Computed values

amorphous SiO2 bearing 4.1 OH groups per square nanometer, C atom (bonded to 3 H and N; one of 6 alike) of intact adsorbed Al(NMe2)3, 0.69 nm⁻² coverage; HSE06 ΔSCF on r²SCAN+rVV10 geometries (remark: its lab check passed, but had no case like this; one small patch, and a learned potential made the glass; the surface is metastable, as it has a lower form; at best metastable, as a reacted form is lower); core-level C 1s binding energy (from the vacuum level of the adsorbate-free surface, calibrated to one measured line) 291.02 eV